Calculated properties

HSE06-D3(BJ)//r²SCAN+rVV10 with a CCSD(T) cluster correction gives the etch step (*O)2SiF2 + HF(g) + NH3(g) → (*O)SiF3 + *OH + NH3(g) (HF breaking the Si-O back bond, with NH3 as the proton's relay) on F/SiO2(0001) (α-quartz, F coverage 9.7 nm⁻²) (1.44 nm² cell) (remark: r2SCAN+rVV10 missed its lab check on barriers; a barrierless path may exist; a higher saddle may lie on the way; the saddle covers only a later part of the step) a reaction barrier relative to the initial structure of the pathway of 0.26 eV and a TS energy relative to isolated reactants of -0.39 eV.
RPBE//r²SCAN+rVV10 predicts that the reaction GeH3Cl(g) → GeH3* + Cl* (dissociative adsorption) at two neighbouring rebonded atoms at a step's foot (bare Si and bare Si) on otherwise H-covered Si(001)-2×1 with rebonded SB steps (4.73 nm² cell) (remark: r2SCAN+rVV10 missed its lab check on barriers; a lower path may exist) has an energy barrier measured from the adsorbed state of 0.13 eV, an ETS relative to separated reactants of 0.17 eV, an activation energy for the back reaction of 2.55 eV and an overall energy barrier (largest rise from any state to a later one) of 0.17 eV.